bare (0001)-oriented cobalt surface, ordered monolayer of the thiol C18H38S (R-SH → RS* + ½ H2, R = octadecyl), 3.81 × 10¹⁴ molecules/cm², 1 per cell
functional: BEEF-vdW on rev-vdW-DF2 geometries
remark: not checked against measurements
reaction energy per molecule (from the uncoated surface and the gas, negative if favourable): -2.31 eV
work function of the uncoated surface: 5.13 eV

bare tetragonal SrTiO3(001), TiO2-ended, ordered monolayer of the carboxylic acid C19H38O2 (R-COOH → RCOO* + H*, R = octadecyl, H* on a surface anion), 3.3 molecules per nm², 1 per cell
functional: BEEF-vdW on rev-vdW-DF2 geometries
remark: not checked against measurements
reaction energy per molecule (from the uncoated surface and the gas, negative if favourable): -3.10 eV

bare rutile SnO2(110), ordered monolayer of the alcohol C10H5F17O (R-OH → RO* + H*, R = 1H,1H,2H,2H-perfluorodecyl, H* on a surface anion), 3.11 molecules per nm², 2 per cell
functional: rev-vdW-DF2
remark: not checked against measurements; sensitive to the slab's thickness
reaction energy per molecule (from the uncoated surface and the gas, negative if favourable): -2.30 eV
reaction energy per area (from the uncoated surface and the gas, negative if favourable): -7.1 eV/nm²

4H-SiC(0001), with one OH on each top Si atom, ordered monolayer of the aminosilane C10H16F9NSi (O-H* + R-SiMe2(NMe2) → O-SiMe2R* + HNMe2, R = 1H,1H,2H,2H-perfluorohexyl), 3.05 molecules per nm², 1 per cell
functional: r²SCAN+rVV10 on rev-vdW-DF2 geometries
remark: not checked against measurements; on the hexagonally stacked one of this polytype's two terraces
reaction energy per molecule (from the uncoated surface and the gas, negative if favourable): -0.67 eV

bare (10$\bar{1}$0) surface of AlN, ordered monolayer of the carboxylic acid C7H5F9O2 (R-COOH → RCOO* + H*, R = 1H,1H,2H,2H-perfluorohexyl, H* on a surface anion), 2.16 × 10¹⁴ molecules/cm², 1 per cell
functional: BEEF-vdW on rev-vdW-DF2 geometries
remark: not checked against measurements
reaction energy per molecule (from the uncoated surface and the gas, negative if favourable): -4.85 eV

bare (001) surface of the monoclinic polymorph of HfO$_2$, ordered monolayer of the carboxylic acid C12H24O3 (R-COOH → RCOO* + H*, R = 11-hydroxyundecyl, H* on a surface anion), 2.53 × 10¹⁴ molecules/cm², 2 per cell
functional: r²SCAN+rVV10 on rev-vdW-DF2 geometries
remark: not checked against measurements; the surface may rebuild to a lower form; includes a rearrangement of the surface
reaction energy per molecule (from the uncoated surface and the gas, negative if favourable): -3.77 eV

adsorbate-free β-phase Ga$_2$O$_3$(010), ordered monolayer of the thiol C12H26S (R-SH → RS* + H*, R = dodecyl, H* on a surface anion), 4.37 × 10¹⁴ molecules/cm², 3 per cell
functional: optB88-vdW on rev-vdW-DF2 geometries
remark: not checked against measurements; the uncoated surface has a lower, rebuilt form; includes a rearrangement of the surface
reaction energy per molecule (from the uncoated surface and the gas, negative if favourable): -3.35 eV

bare GaN(10-10), ordered monolayer of the phosphonic acid C8H19O3P (R-PO(OH)2 → RPO3H* + H*, R = octyl, H* on a surface anion), 3.04 molecules per nm², 1 per cell
functional: optB88-vdW on rev-vdW-DF2 geometries
remark: not checked against measurements; protons moved, so the layer isn't quite the equation's product
reaction energy per molecule (from the uncoated surface and the gas, negative if favourable): -6.11 eV

bare (111)-oriented platinum surface, ordered monolayer of C6H6O (R-OH → RO* + ½ H2, R = phenyl), 5 × 10¹⁴ molecules/cm², 2 per cell
functional: BEEF-vdW on rev-vdW-DF2 geometries
remark: not checked against measurements
reaction energy per molecule (from the uncoated surface and the gas, negative if favourable): 0.53 eV
work function of the uncoated surface: 5.92 eV

bare Ir(111), ordered monolayer of the carboxylic acid C3H6O2 (R-COOH → RCOO* + ½ H2, R = ethyl), 4.49 molecules per nm², 2 per cell
functional: rev-vdW-DF2
remark: not checked against measurements; a thicker slab probably binds a little more strongly
reaction energy per molecule (from the uncoated surface and the gas, negative if favourable): -0.99 eV
reaction energy per area (from the uncoated surface and the gas, negative if favourable): -4.4 eV/nm²

bare ($\bar{1}$11) surface of the monoclinic polymorph of ZrO$_2$, ordered monolayer of the phosphonic acid C11H26NO3P (R-PO(OH)2 → RPO3H* + H*, R = 11-aminoundecyl, H* on a surface anion), 4.51 × 10¹⁴ molecules/cm², 2 per cell
functional: optB88-vdW on rev-vdW-DF2 geometries
remark: not checked against measurements; a proton has passed between the heads, so the equation gives their average form
reaction energy per molecule (from the uncoated surface and the gas, negative if favourable): -3.96 eV

bare (111)-oriented rhodium surface, ordered monolayer of the carboxylic acid C7HF5O2 (R-COOH → RCOO* + ½ H2, R = pentafluorophenyl), 4.02 × 10¹⁴ molecules/cm², 2 per cell
functional: rev-vdW-DF2
remark: not checked against measurements
reaction energy per molecule (from the uncoated surface and the gas, negative if favourable): -1.41 eV
reaction energy per area (from the uncoated surface and the gas, negative if favourable): -5.7 eV/nm²
work function of the uncoated surface: 5.45 eV

bare β-Mo2N(001), ordered monolayer of the thiol C8H18S (R-SH → RS* + ½ H2, R = octyl), 3.69 molecules per nm², 2 per cell
functional: r²SCAN+rVV10 on rev-vdW-DF2 geometries
remark: not checked against measurements; r2SCAN+rVV10's magnetism here may be an artefact; the uncoated surface has a lower, rebuilt form
reaction energy per molecule (from the uncoated surface and the gas, negative if favourable): -2.90 eV

clean rutile TiO$_2$(110), ordered monolayer of the alcohol C10H5F17O (R-OH → RO* + H*, R = 1H,1H,2H,2H-perfluorodecyl, H* on a surface anion), 2.09 × 10¹⁴ molecules/cm², 2 per cell
functional: r²SCAN+rVV10 on rev-vdW-DF2 geometries
remark: not checked against measurements; sensitive to the slab's thickness
reaction energy per molecule (from the uncoated surface and the gas, negative if favourable): -2.24 eV

bare (0001)-oriented rhenium surface, ordered monolayer of the carboxylic acid C11H5F17O2 (R-COOH → RCOO* + ½ H2, R = 1H,1H,2H,2H-perfluorodecyl), 3.05 × 10¹⁴ molecules/cm², 1 per cell
functional: optB88-vdW on rev-vdW-DF2 geometries
remark: not checked against measurements
reaction energy per molecule (from the uncoated surface and the gas, negative if favourable): -2.59 eV

bare Au(111), ordered monolayer of the alcohol C12H26O (R-OH → RO* + ½ H2, R = dodecyl), 5.49 molecules per nm², 2 per cell
functional: rev-vdW-DF2
remark: not checked against measurements; without the herringbone reconstruction
reaction energy per molecule (from the uncoated surface and the gas, negative if favourable): -0.11 eV
reaction energy per area (from the uncoated surface and the gas, negative if favourable): -0.6 eV/nm²
work function of the uncoated surface: 5.47 eV

bare (110) surface of RuAl, ordered monolayer of the alkyne C10H18 (R-C≡CH → RCC* + ½ H2, R = octyl), 5.32 × 10¹⁴ molecules/cm², 2 per cell
functional: BEEF-vdW on rev-vdW-DF2 geometries
remark: not checked against measurements; r2SCAN+rVV10's magnetism here may be an artefact
reaction energy per molecule (from the uncoated surface and the gas, negative if favourable): -2.19 eV
work function of the uncoated surface: 4.91 eV

bare (100) surface of TiN, ordered monolayer of the carboxylic acid C12H24O3 (R-COOH → RCOO* + ½ H2, R = 11-hydroxyundecyl), 3.74 × 10¹⁴ molecules/cm², 1 per cell
functional: BEEF-vdW on rev-vdW-DF2 geometries
remark: not checked against measurements
reaction energy per molecule (from the uncoated surface and the gas, negative if favourable): -2.89 eV
work function of the uncoated surface: 3.15 eV

bare (110)-oriented copper surface, ordered monolayer of the amine C10H6F17N (R-NH2 → RNH2*, R = 1H,1H,2H,2H-perfluorodecyl), 3.19 × 10¹⁴ molecules/cm², 2 per cell
functional: BEEF-vdW on rev-vdW-DF2 geometries
remark: not checked against measurements; a thicker slab binds a little more weakly
reaction energy per molecule (from the uncoated surface and the gas, negative if favourable): -1.38 eV

clean α-Al$_2$O$_3$(1$\bar{1}$02) surface, ordered monolayer of the thiol C12H26S (R-SH → RS* + H*, R = dodecyl, H* on a surface anion), 4.11 × 10¹⁴ molecules/cm², 1 per cell
functional: r²SCAN+rVV10 on rev-vdW-DF2 geometries
remark: not checked against measurements
reaction energy per molecule (from the uncoated surface and the gas, negative if favourable): -2.57 eV

bare wurtzite ZnO(10-10), ordered monolayer of the amine C6H7N (R-NH2 → RNH2*, R = phenyl), 2.98 molecules per nm², 1 per cell
functional: r²SCAN+rVV10 on rev-vdW-DF2 geometries
remark: not checked against measurements
reaction energy per molecule (from the uncoated surface and the gas, negative if favourable): -1.79 eV

clean hexagonal La$_2$O$_3$(0001), ordered monolayer of the phosphonic acid C12H27O3P (R-PO(OH)2 → RPO3H* + H*, R = dodecyl, H* on a surface anion), 2.99 × 10¹⁴ molecules/cm², 2 per cell
functional: rev-vdW-DF2
remark: not checked against measurements; protons moved, so the layer isn't quite the equation's product; includes a rearrangement of the surface
reaction energy per molecule (from the uncoated surface and the gas, negative if favourable): -4.45 eV
reaction energy per area (from the uncoated surface and the gas, negative if favourable): -13.3 eV/nm²

bare (110)-oriented tantalum surface, ordered monolayer of the thiol C11H24OS (R-SH → RS* + ½ H2, R = 11-hydroxyundecyl), 3.72 × 10¹⁴ molecules/cm², 2 per cell
functional: r²SCAN+rVV10 on rev-vdW-DF2 geometries
remark: not checked against measurements
reaction energy per molecule (from the uncoated surface and the gas, negative if favourable): -4.09 eV
work function of the uncoated surface: 5.01 eV

bare (111)-oriented nickel surface, ordered monolayer of the alkyne C14H26 (R-C≡CH → RCC* + ½ H2, R = dodecyl), 3.85 × 10¹⁴ molecules/cm², 1 per cell
functional: rev-vdW-DF2
remark: not checked against measurements
reaction energy per molecule (from the uncoated surface and the gas, negative if favourable): -2.82 eV
reaction energy per area (from the uncoated surface and the gas, negative if favourable): -10.9 eV/nm²
work function of the uncoated surface: 5.37 eV

bare (10$\bar{1}$0)-oriented ruthenium surface, ordered monolayer of the amine C4H11N (R-NH2 → RNH2*, R = butyl), 3.49 × 10¹⁴ molecules/cm², 2 per cell
functional: r²SCAN+rVV10 on rev-vdW-DF2 geometries
remark: not checked against measurements
reaction energy per molecule (from the uncoated surface and the gas, negative if favourable): -1.74 eV
work function of the uncoated surface: 4.83 eV

bare (110) surface of NiAl, ordered monolayer of the amine C18H39N (R-NH2 → RNH2*, R = octadecyl), 4.33 × 10¹⁴ molecules/cm², 1 per cell
functional: BEEF-vdW on rev-vdW-DF2 geometries
remark: not checked against measurements
reaction energy per molecule (from the uncoated surface and the gas, negative if favourable): -1.69 eV
work function of the uncoated surface: 4.93 eV

bare (100) surface of ZrN, ordered monolayer of the phosphonic acid C18H39O3P (R-PO(OH)2 → RPO3H* + ½ H2, R = octadecyl), 3.82 × 10¹⁴ molecules/cm², 2 per cell
functional: r²SCAN+rVV10 on rev-vdW-DF2 geometries
remark: not checked against measurements
reaction energy per molecule (from the uncoated surface and the gas, negative if favourable): -5.69 eV
work function of the uncoated surface: 2.28 eV

clean rutile GeO$_2$(110), ordered monolayer of the sulfonic acid C10H5F17O3S (R-SO3H → RSO3* + H*, R = 1H,1H,2H,2H-perfluorodecyl, H* on a surface anion), 2.24 × 10¹⁴ molecules/cm², 2 per cell
functional: r²SCAN+rVV10 on rev-vdW-DF2 geometries
remark: not checked against measurements; sensitive to the slab's thickness
reaction energy per molecule (from the uncoated surface and the gas, negative if favourable): -3.58 eV

Ge(111) with every atop Ge site capped by one H atom, ordered monolayer of the alkene C12H7F17 (Ge-H* + R-CH=CH2 → Ge-CH2CH2R*, R = 1H,1H,2H,2H-perfluorodecyl), 2.41 × 10¹⁴ molecules/cm², 1 per cell
functional: BEEF-vdW on rev-vdW-DF2 geometries
remark: not checked against measurements
reaction energy per molecule (from the uncoated surface and the gas, negative if favourable): -1.82 eV

bare (110)-oriented tungsten surface, ordered monolayer of the thiol C6HF5S (R-SH → RS* + ½ H2, R = pentafluorophenyl), 2.83 × 10¹⁴ molecules/cm², 1 per cell
functional: optB88-vdW on rev-vdW-DF2 geometries
remark: not checked against measurements; a packing with broken molecules is lower, so the layer may not last
reaction energy per molecule (from the uncoated surface and the gas, negative if favourable): -2.73 eV

(0001) plane of low quartz (α-SiO$_2$) with a silanol number of 9.7 OH/nm² (all geminal), ordered monolayer of the aminosilane C10H16F9NSi (O-H* + R-SiMe2(NMe2) → O-SiMe2R* + HNMe2, R = 1H,1H,2H,2H-perfluorohexyl), 3.25 × 10¹⁴ molecules/cm², 2 per cell
functional: rev-vdW-DF2
remark: not checked against measurements
reaction energy per molecule (from the uncoated surface and the gas, negative if favourable): -0.25 eV
reaction energy per area (from the uncoated surface and the gas, negative if favourable): -0.8 eV/nm²

bare θ-TaN(0001), ending in Ta, ordered monolayer of the carboxylic acid C11H5F17O2 (R-COOH → RCOO* + ½ H2, R = 1H,1H,2H,2H-perfluorodecyl), 3.36 × 10¹⁴ molecules/cm², 1 per cell
functional: rev-vdW-DF2
remark: not checked against measurements; the uncoated surface has a lower, rebuilt form; a carboxylate has bent over, and binds through its carbon too
reaction energy per molecule (from the uncoated surface and the gas, negative if favourable): -4.12 eV
reaction energy per area (from the uncoated surface and the gas, negative if favourable): -13.8 eV/nm²